Computed values

We ran r2SCAN+D3(BJ) on AsSCl in No. 11 and found that its softest optical mode frequency at q = 0 (negative if unstable) is -81.81 cm⁻¹.

When chalcopyrite ZnSiN$_{2}$ (+3% biaxial strain in the (110) plane) is calculated with DFT-r2SCAN, the softest optical mode frequency at q = 0 (negative if unstable) is 168.9 cm⁻¹.